Computed values

## In2AlGaPAs3 (R3m)
DFT (PBE) results
atomic volume: 26 Å3/atom

## InAl2PAs2 (I-4m2)
GFN1-xTB (tight binding) results
atomic volume: 23 Å3/atom